- Hf2FePd9 [P-3m1, #164]: MACE-MPA-0 (machine-learned potential) (remark: not the ground state) K0 182 GPa
- Sc4PAsBi2 [P2/m]: hybrid DFT (HSE06) K0 80 GPa
- SrAgLaIn [P4mm, #99]: DFT-PBEsol K0 41 GPa
- Sr2IrZn [R3m, #160]: DFT-PBEsol K0 26 GPa